Computed values

| Compound | Symmetry | System | Functional | Remark | Result |
|---|---|---|---|---|---|
| Y₂CoNi₄Si₃ | P4̄m2 | at the lattice parameters of Y₂CoNi₄Ge₃ | PBEsol+DMFT | - | largest lasting moment of a d shell in the paramagnet 1.220 μB; largest instantaneous moment of a d shell 1.714 μB; mass enhancement of the quasiparticles 2.552 |
| MnAl2TiO6 | R3 | +1% biaxial strain in the (0001) plane | PBEsol+DMFT | not the ground state | largest lasting moment of a d shell in the paramagnet 4.827 μB; largest instantaneous moment of a d shell 4.844 μB |